Calculated properties

According to GGA-PBEsol, a neutral Sn vacancy defect (site 2 of 3) in Sn3Si7 [#44] (simulation box of 30 atoms) has a density of states within about 0.4 eV of the Fermi energy of 0.176 states/eV per atom.

At the OFR2 level, CaNbPd6 [#123] (remark: doubtful) shows a density of states within about 0.4 eV of the Fermi energy of 0.483 states/eV per atom.

At the HSE03 level, CaLaBi6 [#123] (remark: doubtful) shows a density of states within about 0.4 eV of the Fermi energy of 0.538 states/eV per atom.

At the OFR2 level, Se substituting for P (next to 2 Al and 2 In) in In2Al4N3P3 [#8] (16.7% Se doping) shows a density of states within about 0.4 eV of the Fermi energy of 0.138 states/eV per atom.

According to vdW-DF, ScTa2Al4 [#139] has a density of states within about 0.4 eV of the Fermi energy of 0.484 states/eV per atom.

According to r²SCAN, neutral interstitial N in Mn2PtNi9 [#65] (simulation box of 24 atoms) has a density of states within about 0.4 eV of the Fermi energy of 0.837 states/eV per atom, a spin polarization near the Fermi level of -49.23 %, a net spin magnetisation per cell of 25.71 μB and a highest spin magnetic moment among all atomic sites of 3.595 μB.

At the GAM level, a neutral Sb-on-Co antisite in Ti2FeCoSb2 [R3m] (24-atom cell) shows a density of states within about 0.4 eV of the Fermi energy of 0.387 states/eV per atom, a net spin magnetisation per cell of 0.000 μB and a highest spin magnetic moment among all atomic sites of 0.006 μB.

At the LDA level, Mo substituting for Ta in TaGe2 (tantalum digermanide) [#153] (1 in every 9 substituted) shows a density of states within about 0.4 eV of the Fermi energy of 0.328 states/eV per atom.